Formula & System & Method & Remark & Transition-state energy relative to that on the clean surface, both referenced to the gas phase [eV] \\
\hline
reaction Ir(cod)(Cp)* → Ir(cyclo[CCHCHCHCH])(cod)* + H* on Ir(211) precovered with 7.7 NH per nm² & 1.82 nm² cell, cod: 1,5-cyclooctadiene & r²SCAN+rVV10//rev-vdW-DF2 & the same calculation in rev-vdW-DF2 missed its lab check on clean surfaces' barriers; the clean surface was searched harder than the layer; the clean surface's value is doubtful; it binds differently on the clean surface & 2.86 \\
elementary step NH$_3$(ad) → NH$_2$(ad) + H(ad) on acac-modified Mo(110) (ligand density 1.7 nm⁻²) & 1.75 nm² cell, acac: acetylacetonate & optB88-vdW//rev-vdW-DF2 & the same calculation in rev-vdW-DF2 missed its lab check on clean surfaces' barriers; the search may have missed a lower arrangement of the layer; the clean surface's cell may differ in width & 0.21 \\